Relaxed structures from a DFT study of Cl on S's site next to Ta on W's site in WS2 (P63/mmc); 2H polytype, at the measured lattice

They can include metastable forms, forms that only their symmetry keeps from distorting, and reference structures, such as a clean host or a free molecule. Many lattices were held, and may come from another functional. Learned potentials proposed many of the starting structures, and made any amorphous part.

A supercell with the defect (1 Cl, 79 S, 1 Ta and 39 W atoms), relaxed in r2SCAN:
120
Lattice="6.306 -10.9223 0 3.153 0 12.323 -11.0355 -8.1917 0" pbc="T T T"
S -3.155 -18.204 1.511
S -4.731 -15.473 1.513
S -1.578 -15.473 1.513
S -6.307 -12.743 1.513
S -3.154 -12.743 1.513
S -0.001 -12.743 1.514
S 3.151 -12.743 1.514
S -7.885 -10.012 1.512
S -4.73 -10.013 1.513
S -1.577 -10.013 1.513
S 1.575 -10.013 1.514
S 4.727 -10.013 1.513
S -6.307 -7.281 1.513
S -3.154 -7.281 1.513
S -0.001 -7.282 1.514
S 3.152 -7.282 1.513
S -4.731 -4.551 1.513
S -1.579 -4.552 1.514
S 1.575 -4.551 1.513
S -0.003 -1.82 1.513
W -4.731 -17.294 3.079
W -1.579 -17.294 3.079
W -6.307 -14.563 3.08
W -3.154 -14.563 3.081
W -0.001 -14.563 3.08
W -7.883 -11.833 3.079
W -4.73 -11.834 3.08
W -1.577 -11.833 3.08
W 1.575 -11.833 3.081
W 4.728 -11.833 3.08
W -9.461 -9.101 3.079
W -6.307 -9.102 3.078
W -3.153 -9.102 3.08
W -0.001 -9.102 3.081
W 3.152 -9.102 3.08
W -4.729 -6.371 3.08
W -1.577 -6.372 3.081
W 1.576 -6.372 3.08
W -3.154 -3.641 3.081
W -0.001 -3.641 3.08
S -3.155 -18.204 4.646
S -4.73 -15.474 4.647
S -1.577 -15.473 4.647
S -6.307 -12.743 4.647
S -3.153 -12.743 4.647
S -0.001 -12.743 4.647
S 3.152 -12.743 4.647
S -7.885 -10.012 4.644
S -4.729 -10.012 4.644
S -1.577 -10.012 4.647
S 1.576 -10.012 4.647
S 4.729 -10.012 4.647
S -6.307 -7.281 4.645
S -3.153 -7.282 4.647
S 0 -7.282 4.647
S 3.152 -7.282 4.647
S -4.731 -4.551 4.647
S -1.577 -4.551 4.647
S 1.575 -4.551 4.646
S -0.001 -1.82 4.647
Cl -6.302 -9.129 7.6
S -1.601 -17.276 7.662
S -3.151 -14.562 7.675
S 0.008 -14.56 7.678
S 3.164 -14.556 7.676
S -4.718 -11.845 7.671
S -1.565 -11.837 7.674
S 1.585 -11.831 7.678
S 4.732 -11.829 7.677
S -3.133 -9.106 7.674
S 0.012 -9.104 7.677
S 3.159 -9.1 7.679
S 6.306 -9.102 7.679
S -4.692 -6.353 7.661
S -1.565 -6.375 7.678
S 1.582 -6.378 7.676
S 4.735 -6.369 7.68
S 3.149 -3.655 7.672
S 0 -3.646 7.674
S 1.567 -0.912 7.674
W -1.576 -15.463 9.243
W 1.59 -15.463 9.243
W -3.147 -12.746 9.24
W 0.009 -12.742 9.243
W 3.162 -12.74 9.245
W -4.697 -10.033 9.243
W -1.565 -10.017 9.24
W 1.585 -10.013 9.246
W 4.733 -10.01 9.246
W 7.88 -10.02 9.244
Ta -6.3 -7.254 9.25
W -3.139 -7.291 9.243
W 0.009 -7.284 9.245
W 3.158 -7.281 9.246
W 6.312 -7.279 9.246
W -1.572 -4.552 9.244
W 1.578 -4.558 9.24
W 4.734 -4.542 9.243
W 0.001 -1.824 9.241
W 3.13 -1.843 9.243
S -1.592 -17.277 10.829
S -3.149 -14.558 10.812
S 0.008 -14.561 10.809
S 3.164 -14.558 10.813
S -4.714 -11.83 10.812
S -1.568 -11.835 10.809
S 1.585 -11.832 10.812
S 4.737 -11.832 10.812
S -6.301 -9.133 10.788
S -3.144 -9.115 10.809
S 0.008 -9.105 10.812
S 3.159 -9.1 10.814
S 6.309 -9.102 10.812
S -4.7 -6.354 10.828
S -1.566 -6.375 10.811
S 1.583 -6.373 10.813
S 4.736 -6.365 10.81
S 0.005 -3.644 10.81
S 3.147 -3.64 10.812
S 1.58 -0.922 10.809

A supercell with the defect (1 Cl, 159 S, 1 Ta and 79 W atoms), relaxed in r2SCAN:
240
Lattice="6.306 16.3835 0 6.306 -10.9223 -12.323 -6.306 10.9223 -12.323" pbc="T T T"
S 1.577 0.909 -23.132
S 1.577 6.371 -23.135
S 3.153 9.102 -23.134
S 4.73 11.833 -23.133
S 6.306 14.563 -23.132
W 1.576 -0.91 -21.564
W 0 1.82 -21.566
W 3.153 1.82 -21.565
W 1.576 4.55 -21.568
W 3.154 7.282 -21.567
W 1.576 10.013 -21.567
W 4.729 10.012 -21.567
W 3.152 12.743 -21.566
W 6.305 12.743 -21.565
W 4.729 15.473 -21.566
S 3.152 -1.82 -19.997
S 1.576 0.911 -19.998
S -0.001 3.641 -20.001
S 3.152 3.641 -19.999
S 1.576 6.371 -20.004
S 4.729 6.372 -19.999
S -0.001 9.103 -20.003
S 3.153 9.102 -20
S 6.305 9.102 -19.999
S 1.576 11.833 -20
S 4.728 11.832 -19.999
S 7.881 11.832 -19.997
S 3.152 14.563 -19.999
S 6.305 14.563 -19.998
S 4.729 17.294 -19.999
S 3.154 -3.641 -16.971
S 1.577 -0.91 -16.971
S 4.73 -0.911 -16.971
S 0.002 1.823 -16.968
S 3.156 1.815 -16.972
S 6.307 1.819 -16.971
S -1.581 4.536 -16.974
S 1.588 4.537 -16.975
S 4.737 4.546 -16.973
S 7.885 4.55 -16.971
S -3.163 7.279 -16.972
Cl 0.005 7.255 -17.047
S 3.172 7.278 -16.972
S 6.315 7.28 -16.971
S -1.602 10.03 -16.985
S 1.613 10.031 -16.985
S 4.74 10.01 -16.969
S 7.886 10.013 -16.971
S 0.006 12.747 -16.968
S 6.308 12.743 -16.971
S 3.163 12.75 -16.97
S 1.579 15.474 -16.97
S 4.733 15.475 -16.971
S 3.154 18.198 -16.971
S 1.574 20.93 -16.972
W 4.73 -4.551 -15.404
W 3.154 -1.82 -15.404
W 6.306 -1.821 -15.404
W 1.579 0.91 -15.403
W 4.731 0.909 -15.404
W 7.883 0.909 -15.404
W 0.004 3.648 -15.403
W 3.16 3.634 -15.406
W 6.31 3.638 -15.404
W -1.6 6.349 -15.403
W 1.609 6.349 -15.403
W 4.739 6.366 -15.406
W 7.887 6.369 -15.403
W -3.156 9.093 -15.402
Ta 0.006 9.129 -15.396
W 3.167 9.092 -15.403
W 6.314 9.101 -15.403
W 9.461 9.102 -15.404
W -1.578 11.844 -15.404
W 1.589 11.844 -15.404
W 4.735 11.833 -15.402
W 7.885 11.833 -15.403
W 0.003 14.566 -15.403
W 3.159 14.567 -15.402
W 6.308 14.564 -15.403
W 1.577 17.294 -15.403
W 4.732 17.294 -15.402
W -0.001 20.023 -15.404
W 3.153 20.017 -15.406
W 1.575 22.751 -15.406
S 0.005 7.25 -13.858
S 4.73 -6.371 -13.837
S 3.154 -3.641 -13.837
S 6.306 -3.641 -13.837
S 1.577 -0.91 -13.836
S 4.73 -0.911 -13.837
S 7.883 -0.911 -13.837
S 0.003 1.824 -13.837
S 3.156 1.818 -13.836
S 6.307 1.819 -13.836
S 9.459 1.82 -13.836
S 4.735 4.547 -13.836
S 7.885 4.55 -13.836
S -1.583 4.551 -13.834
S 1.591 4.552 -13.834
S -3.151 7.269 -13.837
S 3.161 7.269 -13.837
S 6.312 7.279 -13.836
S 9.461 7.282 -13.836
S -4.73 10.012 -13.836
S -1.593 10.029 -13.817
S 1.605 10.029 -13.817
S 4.739 10.01 -13.836
S 7.886 10.013 -13.835
S -3.153 12.749 -13.835
S 0.006 12.746 -13.838
S 3.163 12.749 -13.834
S 6.309 12.743 -13.836
S -1.576 15.474 -13.837
S 1.579 15.474 -13.836
S 4.734 15.475 -13.835
S 0 18.203 -13.836
S 3.154 18.201 -13.835
S 1.577 20.931 -13.837
S 0.001 23.663 -13.836
S 6.306 -7.283 -10.812
S 4.728 -4.551 -10.813
S 3.152 -1.82 -10.813
S 6.306 -1.819 -10.812
S 1.576 0.911 -10.81
S 4.729 0.911 -10.811
S 7.882 0.911 -10.811
S -0.001 3.641 -10.808
S 3.152 3.641 -10.809
S 6.305 3.641 -10.81
S 9.459 3.641 -10.81
S -1.577 6.372 -10.808
S 1.576 6.372 -10.808
S 4.729 6.372 -10.809
S 7.882 6.372 -10.81
S 11.035 6.371 -10.81
S -3.154 9.102 -10.807
S -0.001 9.102 -10.808
S 3.152 9.102 -10.808
S 6.305 9.102 -10.81
S 9.458 9.101 -10.811
S -1.576 11.833 -10.808
S 1.576 11.833 -10.807
S 4.728 11.832 -10.809
S 7.881 11.832 -10.811
S -3.152 14.562 -10.81
S 0 14.562 -10.809
S 3.152 14.563 -10.808
S 6.304 14.563 -10.81
S -1.576 17.293 -10.81
S 1.577 17.293 -10.809
S 4.729 17.294 -10.809
S 0.001 20.025 -10.81
S 3.153 20.024 -10.808
S 1.576 22.755 -10.808
W 4.729 -6.372 -9.246
W 3.151 -3.64 -9.246
W 6.305 -3.64 -9.248
W 1.576 -0.91 -9.244
W 4.728 -0.91 -9.245
W 0 1.82 -9.242
W 3.152 1.82 -9.243
W 6.305 1.821 -9.244
W -1.577 4.551 -9.241
W 1.576 4.551 -9.241
W 4.729 4.551 -9.242
W 7.882 4.551 -9.243
W -3.154 7.282 -9.24
W -0.001 7.282 -9.24
W 3.153 7.282 -9.241
W 6.306 7.282 -9.242
W 9.458 7.281 -9.244
W -1.577 10.012 -9.241
W 1.576 10.012 -9.241
W 4.729 10.012 -9.242
W 7.882 10.012 -9.244
W 0 12.743 -9.24
W 3.153 12.743 -9.241
W 6.305 12.743 -9.243
W -1.577 15.473 -9.242
W 1.576 15.473 -9.242
W 4.729 15.473 -9.242
W 0 18.204 -9.243
W 3.153 18.204 -9.242
W 1.576 20.935 -9.242
S 4.728 -4.551 -7.681
S 3.152 -1.82 -7.679
S 1.576 0.909 -7.676
S 4.729 0.91 -7.677
S 0 3.64 -7.674
S 3.153 3.64 -7.675
S 6.306 3.641 -7.676
S -1.577 6.371 -7.674
S 1.576 6.371 -7.674
S 4.73 6.371 -7.675
S 7.882 6.371 -7.676
S 0 9.102 -7.674
S 3.153 9.102 -7.674
S 6.306 9.102 -7.675
S 9.459 9.102 -7.677
S -1.577 11.833 -7.674
S 1.576 11.833 -7.674
S 4.73 11.833 -7.675
S 7.882 11.833 -7.677
S 0 14.564 -7.674
S 3.153 14.563 -7.674
S 6.306 14.563 -7.676
S 1.576 17.294 -7.675
S 4.729 17.294 -7.675
S 3.152 20.024 -7.674
S 1.575 -0.911 -4.644
S 0.001 1.82 -4.647
S 3.152 1.826 -4.647
S -1.576 4.551 -4.648
S 1.576 4.552 -4.648
S 4.731 4.552 -4.648
S 0 7.282 -4.648
S 3.153 7.281 -4.648
S 6.306 7.281 -4.648
S 1.577 10.012 -4.648
S 4.729 10.012 -4.648
S 3.154 12.742 -4.647
S 6.304 12.743 -4.646
S 4.731 15.473 -4.646
S 3.155 18.204 -4.648
W 1.578 0.912 -3.079
W 0 3.641 -3.081
W 3.152 3.644 -3.08
W 1.576 6.372 -3.081
W 4.73 6.372 -3.081
W 3.153 9.102 -3.081
W 4.73 11.832 -3.08
W 3.154 14.563 -3.08
W 6.305 14.563 -3.079
W 4.731 17.294 -3.08
S 0.001 1.821 -1.513
S 1.576 4.552 -1.513
S 3.153 7.281 -1.514
S 4.729 10.012 -1.513
S 4.73 15.474 -1.513

A supercell with the defect (1 Cl, 159 S and 80 W atoms, charge +1), relaxed in r2SCAN:
240
Lattice="6.306 16.3835 0 6.306 -10.9223 -12.323 -6.306 10.9223 -12.323" pbc="T T T"
S 1.576 0.91 -23.133
S 1.576 6.372 -23.131
S 3.153 9.102 -23.131
S 4.729 11.833 -23.132
S 6.305 14.563 -23.133
W 1.576 -0.91 -21.567
W 0 1.82 -21.566
W 3.153 1.82 -21.567
W 1.576 4.551 -21.565
W 3.153 7.281 -21.564
W 1.576 10.012 -21.564
W 4.729 10.012 -21.565
W 3.153 12.743 -21.565
W 6.306 12.743 -21.566
W 4.729 15.473 -21.565
S 3.153 -1.82 -20
S 1.577 0.91 -20
S 0 3.64 -19.998
S 3.153 3.641 -19.999
S 1.576 6.371 -19.997
S 4.729 6.371 -19.998
S 0 9.102 -19.996
S 3.153 9.102 -19.997
S 6.306 9.102 -19.998
S 1.577 11.833 -19.997
S 4.73 11.833 -19.998
S 7.883 11.833 -19.999
S 3.153 14.563 -19.998
S 6.306 14.563 -19.999
S 4.73 17.294 -19.998
S 3.167 -3.634 -16.972
S 4.732 -0.923 -16.972
S 0.016 1.823 -16.972
S 3.147 1.822 -16.972
S 6.304 1.817 -16.97
S -1.574 4.551 -16.971
S 1.58 4.552 -16.971
S 4.731 4.552 -16.972
S 7.883 4.55 -16.972
S -3.153 7.281 -16.971
S 0 7.282 -16.971
S 3.154 7.282 -16.972
S 6.309 7.282 -16.972
S -1.576 10.012 -16.971
S 1.576 10.012 -16.972
S 4.73 10.011 -16.972
S 7.886 10.017 -16.971
S 0 12.742 -16.971
S 3.153 12.74 -16.971
S 6.302 12.749 -16.972
S 1.579 15.472 -16.972
S 4.737 15.461 -16.972
S 3.161 18.201 -16.97
S 1.578 20.934 -16.971
S 1.582 -0.912 -16.931
W 4.737 -4.554 -15.401
W 3.18 -1.835 -15.401
W 6.314 -1.823 -15.401
W 1.581 0.934 -15.401
W 4.724 0.903 -15.403
W 7.884 0.908 -15.405
W 0.003 3.644 -15.401
W 3.157 3.644 -15.401
W 6.306 3.64 -15.405
W -1.575 6.372 -15.404
W 1.578 6.373 -15.404
W 4.731 6.373 -15.405
W 7.884 6.371 -15.405
W -3.153 9.102 -15.404
W 0 9.102 -15.404
W 3.153 9.102 -15.405
W 6.308 9.103 -15.406
W 9.463 9.103 -15.405
W -1.576 11.832 -15.404
W 1.576 11.831 -15.404
W 4.729 11.829 -15.402
W 7.887 11.842 -15.404
W 6.289 14.549 -15.401
W 0.001 14.562 -15.404
W 3.153 14.561 -15.402
W 1.58 17.292 -15.405
W 4.743 17.287 -15.404
W 0.002 20.023 -15.404
W 3.157 20.024 -15.405
W 1.577 22.754 -15.404
S 4.734 -6.375 -13.836
S 3.164 -3.651 -13.833
S 6.315 -3.644 -13.834
Cl 1.581 -0.912 -13.765
S 4.745 -0.913 -13.833
S 7.89 -0.91 -13.837
S 0 1.829 -13.834
S 3.162 1.829 -13.833
S 6.306 1.818 -13.839
S 9.459 1.82 -13.837
S -1.577 4.553 -13.837
S 1.579 4.556 -13.835
S 4.734 4.554 -13.837
S 7.883 4.55 -13.837
S -3.153 7.282 -13.837
S 0 7.282 -13.836
S 3.154 7.282 -13.837
S 6.308 7.283 -13.838
S 9.46 7.282 -13.837
S -4.729 10.012 -13.837
S -1.576 10.012 -13.837
S 1.576 10.011 -13.837
S 4.73 10.008 -13.838
S 7.886 10.015 -13.84
S -3.153 12.742 -13.837
S 0 12.742 -13.837
S 3.151 12.739 -13.835
S 6.304 12.732 -13.834
S -1.576 15.473 -13.837
S 1.576 15.473 -13.838
S 4.723 15.471 -13.834
S 0.003 18.203 -13.838
S 3.16 18.201 -13.84
S 1.578 20.933 -13.837
S 0 23.665 -13.837
S 6.306 -7.281 -10.809
S 4.729 -4.551 -10.807
S 3.153 -1.821 -10.804
S 6.306 -1.82 -10.807
S 1.576 0.91 -10.804
S 4.73 0.91 -10.806
S 7.882 0.91 -10.807
S -0.001 3.64 -10.809
S 3.153 3.64 -10.808
S 6.306 3.64 -10.808
S 9.459 3.641 -10.809
S -1.577 6.371 -10.81
S 1.577 6.371 -10.81
S 4.729 6.371 -10.808
S 7.882 6.371 -10.809
S 11.035 6.371 -10.809
S -3.153 9.102 -10.811
S 0 9.102 -10.81
S 3.153 9.102 -10.81
S 6.306 9.101 -10.809
S 9.459 9.102 -10.808
S -1.576 11.833 -10.81
S 1.576 11.833 -10.81
S 4.729 11.832 -10.808
S 7.882 11.832 -10.807
S -3.153 14.564 -10.81
S 0 14.563 -10.81
S 3.152 14.563 -10.809
S 6.305 14.563 -10.804
S -1.577 17.294 -10.809
S 1.576 17.294 -10.809
S 4.729 17.294 -10.807
S -0.001 20.024 -10.809
S 3.152 20.024 -10.81
S 1.576 22.755 -10.81
W 4.729 -6.372 -9.241
W 3.153 -3.642 -9.24
W 6.306 -3.641 -9.24
W 1.576 -0.91 -9.237
W 4.73 -0.91 -9.239
W -0.002 1.821 -9.24
W 3.153 1.821 -9.24
W 6.306 1.821 -9.24
W -1.577 4.551 -9.243
W 1.576 4.551 -9.243
W 4.729 4.551 -9.241
W 7.882 4.551 -9.242
W -3.153 7.282 -9.244
W 0 7.282 -9.244
W 3.153 7.282 -9.242
W 6.306 7.281 -9.242
W 9.459 7.281 -9.242
W -1.577 10.012 -9.244
W 1.576 10.012 -9.243
W 4.729 10.012 -9.242
W 7.882 10.011 -9.242
W 0 12.743 -9.243
W 3.152 12.742 -9.242
W 6.305 12.741 -9.24
W -1.577 15.473 -9.243
W 1.576 15.473 -9.242
W 4.728 15.474 -9.24
W -0.001 18.204 -9.242
W 3.152 18.204 -9.242
W 1.576 20.934 -9.243
S 4.73 -4.552 -7.673
S 3.153 -1.821 -7.672
S 1.576 0.911 -7.673
S 4.73 0.911 -7.672
S -0.001 3.642 -7.675
S 3.152 3.642 -7.674
S 6.306 3.641 -7.674
S -1.577 6.372 -7.677
S 1.576 6.372 -7.676
S 4.729 6.372 -7.675
S 7.882 6.371 -7.675
S 0 9.102 -7.677
S 3.152 9.102 -7.675
S 6.305 9.101 -7.675
S 9.459 9.101 -7.675
S -1.577 11.832 -7.677
S 1.576 11.832 -7.675
S 4.728 11.832 -7.675
S 7.882 11.831 -7.673
S -0.001 14.563 -7.675
S 3.151 14.563 -7.675
S 6.304 14.562 -7.673
S 1.575 17.294 -7.675
S 4.728 17.294 -7.674
S 3.152 20.025 -7.675
S 1.577 -0.91 -4.648
S 0.001 1.82 -4.648
S 3.153 1.82 -4.648
S -1.572 4.551 -4.649
S 1.579 4.55 -4.649
S 4.73 4.55 -4.648
S 0.006 7.28 -4.649
S 3.157 7.28 -4.649
S 6.309 7.281 -4.649
S 1.58 10.01 -4.649
S 4.732 10.012 -4.649
S 3.154 12.743 -4.649
S 6.307 12.743 -4.648
S 4.73 15.473 -4.648
S 3.154 18.204 -4.649
W 1.577 0.91 -3.081
W 0.003 3.64 -3.081
W 3.154 3.64 -3.081
W 1.581 6.37 -3.081
W 4.733 6.37 -3.081
W 3.157 9.101 -3.082
W 4.73 11.832 -3.081
W 3.153 14.563 -3.081
W 6.306 14.563 -3.081
W 4.73 17.294 -3.081
S 0.001 1.819 -1.514
S 1.579 4.55 -1.513
S 3.157 7.281 -1.514
S 4.732 10.012 -1.514
S 4.73 15.473 -1.514

A supercell with the defect (160 S, 1 Ta and 79 W atoms, charge -1), relaxed in r2SCAN:
240
Lattice="6.306 16.3835 0 6.306 -10.9223 -12.323 -6.306 10.9223 -12.323" pbc="T T T"
S 1.576 0.911 -23.134
S 1.576 6.372 -23.131
S 3.152 9.102 -23.131
S 4.729 11.832 -23.134
S 6.305 14.563 -23.134
W 1.576 -0.91 -21.567
W 0 1.821 -21.566
W 3.152 1.821 -21.567
W 1.576 4.551 -21.565
W 3.153 7.282 -21.564
W 1.576 10.012 -21.564
W 4.729 10.012 -21.566
W 3.152 12.743 -21.566
W 6.305 12.743 -21.567
W 4.729 15.473 -21.567
S 3.152 -1.82 -19.999
S 1.576 0.91 -20
S 0 3.64 -19.998
S 3.153 3.64 -19.999
S 1.577 6.371 -19.997
S 4.73 6.371 -19.998
S 0 9.102 -19.996
S 3.153 9.102 -19.997
S 6.306 9.102 -19.999
S 1.577 11.833 -19.997
S 4.73 11.833 -19.999
S 7.882 11.833 -20
S 3.153 14.563 -19.999
S 6.306 14.563 -20
S 4.729 17.293 -19.999
S 3.157 -3.674 -16.985
S 1.552 -0.894 -16.985
S 4.764 -0.893 -16.985
S -0.003 1.826 -16.971
S 3.157 1.823 -16.968
S 6.316 1.828 -16.972
S -1.577 4.552 -16.971
S 1.577 4.552 -16.971
S 4.732 4.552 -16.97
S 7.886 4.552 -16.972
S -3.153 7.282 -16.971
S 0 7.281 -16.97
S 3.153 7.282 -16.97
S 6.306 7.279 -16.972
S -1.576 10.012 -16.97
S 1.577 10.012 -16.97
S 4.731 10.011 -16.97
S 7.883 10.003 -16.972
S 0 12.742 -16.971
S 3.154 12.743 -16.97
S 6.308 12.741 -16.968
S 1.575 15.474 -16.971
S 4.724 15.475 -16.972
S 3.152 18.205 -16.971
S 1.577 20.935 -16.971
W 4.74 -4.564 -15.404
Ta 3.158 -1.82 -15.404
W 6.325 -1.819 -15.404
W 1.573 0.922 -15.404
W 4.742 0.923 -15.404
W 7.89 0.912 -15.404
W -0.002 3.644 -15.404
W 3.155 3.643 -15.404
W 6.312 3.645 -15.404
W -1.577 6.372 -15.404
W 1.577 6.372 -15.404
W 4.731 6.372 -15.404
W 7.884 6.37 -15.404
W -3.153 9.102 -15.404
W 0 9.102 -15.404
W 3.153 9.102 -15.404
W 6.307 9.097 -15.404
W 9.462 9.097 -15.404
W -1.576 11.832 -15.404
W 1.577 11.833 -15.404
W 4.731 11.832 -15.404
W 7.88 11.819 -15.404
W 0 14.563 -15.404
W 3.15 14.565 -15.404
W 6.296 14.564 -15.404
W 1.576 17.295 -15.404
W 4.727 17.296 -15.404
W 0.002 20.024 -15.404
W 3.153 20.025 -15.404
W 1.577 22.755 -15.404
S 4.735 -6.379 -13.836
S 3.157 -3.674 -13.823
S 6.312 -3.642 -13.84
S 1.552 -0.894 -13.823
S 4.764 -0.893 -13.823
S 7.896 -0.909 -13.836
S -0.002 1.826 -13.837
S 3.157 1.823 -13.841
S 6.316 1.828 -13.836
S 9.462 1.822 -13.836
S -1.577 4.552 -13.837
S 1.577 4.552 -13.837
S 4.732 4.552 -13.838
S 7.885 4.552 -13.836
S -3.153 7.282 -13.837
S 0 7.281 -13.837
S 3.153 7.282 -13.837
S 6.306 7.279 -13.836
S 9.46 7.279 -13.837
S -4.729 10.012 -13.837
S -1.576 10.012 -13.837
S 1.577 10.012 -13.837
S 4.731 10.011 -13.838
S 7.883 10.003 -13.837
S -3.153 12.742 -13.837
S 0 12.742 -13.837
S 3.154 12.743 -13.838
S 6.308 12.741 -13.841
S -1.576 15.473 -13.837
S 1.576 15.474 -13.837
S 4.724 15.475 -13.837
S 0.001 18.204 -13.836
S 3.152 18.205 -13.836
S 1.577 20.935 -13.837
S 0.001 23.665 -13.837
S 6.305 -7.28 -10.809
S 4.729 -4.55 -10.808
S 3.152 -1.82 -10.808
S 6.305 -1.82 -10.808
S 1.577 0.91 -10.808
S 4.729 0.91 -10.808
S 7.881 0.91 -10.808
S 0 3.641 -10.81
S 3.153 3.64 -10.809
S 6.305 3.64 -10.808
S 9.458 3.641 -10.81
S -1.577 6.372 -10.811
S 1.576 6.371 -10.81
S 4.73 6.371 -10.81
S 7.882 6.372 -10.809
S 11.035 6.372 -10.81
S -3.153 9.102 -10.811
S 0 9.102 -10.811
S 3.153 9.102 -10.81
S 6.306 9.102 -10.808
S 9.458 9.103 -10.808
S -1.577 11.833 -10.811
S 1.577 11.833 -10.81
S 4.729 11.833 -10.808
S 7.882 11.833 -10.808
S -3.154 14.564 -10.81
S 0 14.564 -10.81
S 3.153 14.563 -10.808
S 6.306 14.563 -10.808
S -1.577 17.294 -10.81
S 1.576 17.293 -10.81
S 4.729 17.293 -10.809
S -0.001 20.024 -10.81
S 3.153 20.024 -10.811
S 1.576 22.755 -10.811
W 4.729 -6.371 -9.241
W 3.152 -3.641 -9.241
W 6.305 -3.641 -9.24
W 1.576 -0.91 -9.241
W 4.729 -0.91 -9.241
W 0 1.821 -9.242
W 3.152 1.821 -9.24
W 6.305 1.82 -9.241
W -1.577 4.551 -9.244
W 1.576 4.551 -9.242
W 4.729 4.551 -9.242
W 7.882 4.551 -9.242
W -3.154 7.282 -9.244
W -0.001 7.282 -9.244
W 3.152 7.282 -9.243
W 6.305 7.282 -9.242
W 9.458 7.282 -9.242
W -1.577 10.012 -9.244
W 1.576 10.012 -9.244
W 4.729 10.012 -9.242
W 7.882 10.012 -9.241
W -0.001 12.743 -9.244
W 3.152 12.743 -9.242
W 6.305 12.743 -9.24
W -1.577 15.474 -9.243
W 1.576 15.474 -9.242
W 4.729 15.473 -9.241
W 0 18.204 -9.243
W 3.152 18.204 -9.243
W 1.576 20.935 -9.244
S 4.729 -4.551 -7.673
S 3.152 -1.82 -7.674
S 1.575 0.911 -7.674
S 4.729 0.91 -7.673
S -0.001 3.641 -7.676
S 3.152 3.642 -7.674
S 6.306 3.641 -7.674
S -1.577 6.372 -7.676
S 1.576 6.372 -7.676
S 4.728 6.372 -7.676
S 7.882 6.371 -7.674
S -0.001 9.102 -7.676
S 3.152 9.102 -7.676
S 6.305 9.102 -7.674
S 9.458 9.102 -7.674
S -1.578 11.833 -7.677
S 1.575 11.832 -7.676
S 4.728 11.832 -7.674
S 7.882 11.833 -7.674
S -0.001 14.563 -7.676
S 3.152 14.563 -7.674
S 6.305 14.563 -7.674
S 1.576 17.294 -7.675
S 4.729 17.294 -7.676
S 3.152 20.025 -7.676
S 1.577 -0.91 -4.648
S 0.001 1.818 -4.649
S 3.153 1.82 -4.648
S -1.571 4.543 -4.649
S 1.579 4.549 -4.648
S 4.73 4.551 -4.648
S 0.006 7.28 -4.645
S 3.157 7.281 -4.648
S 6.307 7.282 -4.648
S 1.59 10.014 -4.649
S 4.734 10.013 -4.648
S 3.157 12.744 -4.649
S 6.307 12.743 -4.648
S 4.73 15.473 -4.648
S 3.154 18.201 -4.648
W 1.577 0.909 -3.081
W 0.003 3.635 -3.081
W 3.155 3.64 -3.081
W 1.581 6.37 -3.081
W 4.732 6.371 -3.081
W 3.161 9.103 -3.081
W 4.732 11.833 -3.081
W 3.155 14.564 -3.081
W 6.307 14.563 -3.081
W 4.731 17.292 -3.081
S 0.001 1.818 -1.513
S 1.579 4.55 -1.514
S 3.157 7.281 -1.514
S 4.734 10.013 -1.514
S 4.73 15.473 -1.514
